compound; symmetry; system; functional; result
Mg2O2SSe; R3m, #160; -; SevenNet-l3i5 (machine-learned potential); heat of formation -1.18 eV/atom
GeSb4Se8Sn; Cm, #8; ε_biax = +3% in the (010) plane; RPBE; theoretical band gap 0.00 eV